Calculated properties

compound, symmetry, functional, mass density [g/cm^3], formation energy with respect to competing phases [meV per atom], energy of cohesion [eV per atom]
HfZr2N4, Fd-3m, r2SCAN meta-GGA, 7.33, 51, 7.05
Sc2TiSnO6, P-3c1, r²SCAN+rVV10, 4.29, 30, 6.62